{"formula": "HfO6Sr2Ti", "sg": "P4/mmm", "xc": "PBE", "remark": "doubtful", "CBM effective mass [mₑ]": 0.68}
{"formula": "P2TaNbO8", "sg": "Pm", "xc": "PBEsol", "CBM effective mass [mₑ]": 1.76}
{"formula": "CGe7Si8", "sg": "C2", "xc": "GFN1-xTB (tight binding)", "CBM effective mass [mₑ]": 0.22}
{"formula": "C8GeSi7", "sg": "P3m1", "xc": "GFN1-xTB (tight binding)", "CBM effective mass [mₑ]": 0.60}
{"formula": "ScIn2AlO6", "sg": "R3", "case": "+3% uniaxial strain along [1-100], other dimensions held", "xc": "PBEsol", "remark": "doubtful: the differences between the cells may be largely numerical noise or rounding", "CBM effective mass [mₑ]": 0.31}
{"formula": "BiSb5Te9", "case": "sheet, -2% uniaxial strain in its plane, at right angles to a shortest lattice vector", "xc": "PBE", "CBM effective mass [mₑ]": 0.10}
{"formula": "Bi2GeTe4", "case": "sheet", "xc": "r2SCAN", "CBM effective mass [mₑ]": 0.11}
{"formula": "6H-SiC", "sg": "P63mc", "case": "+1% biaxial strain in the (0001) plane", "xc": "GFN1-xTB (tight binding)", "CBM effective mass [mₑ]": 0.61, "measured": "unstrained SiC (6H, P63mc): electron mass 0.61 m_e"}
{"formula": "As2CrKO7", "sg": "C2", "case": "(001) plane strained biaxially by -4.5%", "xc": "PBE", "remark": "doubtful: the cells may differ in a second way, such as a distortion that only some of them made, so their differences needn't come from the stated change", "CBM effective mass [mₑ]": 0.72}
{"formula": "AlGaIn2N4", "sg": "Cm", "xc": "PBEsol", "CBM effective mass [mₑ]": 0.11}
{"formula": "Mo2SeTe3", "sg": "P3m1", "case": "+1.5% biaxial strain in the (0001) plane", "xc": "PBE+D3(BJ)", "remark": "doubtful", "CBM effective mass [mₑ]": 0.53}
{"formula": "C2CdMnO6", "sg": "R-3", "xc": "r2SCAN+rVV10", "CBM effective mass [mₑ]": 0.75}
{"formula": "LaBiGa2O6", "sg": "P4/mmm", "case": "at 6 GPa", "xc": "mBJ", "remark": "doubtful", "CBM effective mass [mₑ]": 0.81}
{"formula": "LaO8ScTa2", "sg": "P2", "case": "keeping the YScTa2O8 lattice", "xc": "rSCAN", "CBM effective mass [mₑ]": 2.93}
{"formula": "Al2GaInP4", "sg": "P3m1", "xc": "PBEsol", "CBM effective mass [mₑ]": 0.16}
{"formula": "Al2As2GaP", "sg": "P3m1", "case": "-1.5% uniaxial strain parallel to [0001]", "xc": "r2SCAN", "CBM effective mass [mₑ]": 0.34}